First-principles data

1. orthorhombic ZrMoSi in Pnma: r²SCAN density 7.068 g/cm³, mean distance to the nearest neighbour 2.599 Å, lattice constant a 6.986 Å, lattice constant b 3.523 Å, lattice constant c 8.219 Å, mean distance from Zr to its 9 nearest neighbours 2.904 Å
2. monoclinic Y4Ir4Ga in C2/m, neutral Ir monovacancy (10-fold site), pure-element reservoirs, 27-atom supercell: PET-OMAD-S (machine-learned potential) formation energy 1.50 eV
3. rhombohedral In3AlN4 in R-3m, (11-20) facet, 8.0-Å-thick slab: r²SCAN surface energy 1.84 J/m2
4. SrScPt2In in I-4m2, W substituting for Sc, 1 in 5: HSE06 density of states within about 0.4 eV of the Fermi level 0.505 states/eV per atom
5. monoclinic Zn3Al2Zr3N8 in Cm, neutral Zr monovacancy (site 2 of 2), supercell of 32 atoms: r²SCAN+rVV10 net spin moment of the cell 4 μB, largest spin moment on one atom 0.896 μB
6. Chevrel-phase NaMo6Se8, P-for-Se substitution (next to 4 Mo), 1 in every 16 substituted: r²SCAN lattice constant a 9.641 Å, lattice constant c 11.72 Å, mean distance from the doped site to its 4 nearest neighbours 2.455 Å, change in volume per atom -1.685 %
7. rhombohedral KRbSn2O3 in R-3m: SCAN electron effective mass 0.31 m_e
8. orthorhombic TiW3N4 in Imm2, (100) facet, 7.1-Å-thick slab: r²SCAN density of states within about 0.2 eV of the Fermi level 0.460 states/eV per atom
9. tetragonal Ba2Ag2NiO2Se2 in I4/mmm, Sb-for-Se substitution, 1 in every 8 substituted: r²SCAN (remark: doubtful: the cells may be in different spin or electronic states, so their differences needn't come from the stated change) net spin moment of the cell 6.047 μB
10. Ga3BN3P in P3m1, neutral B-on-P antisite, 32-atom cell, from the pure elements: r²SCAN+D4 (remark: doubtful) formation energy 3.18 eV
11. monoclinic MgCdS2 in Cm: PBEsol computed band gap 2.01 eV
12. monoclinic KNaNb2O6 in Pm, Cl-for-O substitution (site 1 of 6), 1 in every 24 substituted: TASK computed widest gap near the Fermi level 2.532 eV, computed gap between filled and empty levels 0.000 eV
13. orthorhombic Sr2SnO4 in Pbam, neutral Sn monovacancy, supercell of 28 atoms: r²SCAN+rVV10 net spin moment of the cell 0.000 μB, largest spin moment on one atom 0.847 μB
14. tetragonal Ti2Cr in I4/mmm, (101) facet, 11.6-Å-thick slab: r²SCAN surface energy 2.51 J/m2
15. Ag3Cu4 in I4/mmm, (100) surface, 5.7 Å film: HSE06 density of states within about 0.2 eV of the Fermi level 0.277 states/eV per atom
16. K2HgSiTe4 in I-42m, Al substituting for Hg, 1 in 4: r²SCAN+SOC substitution energy -0.24 eV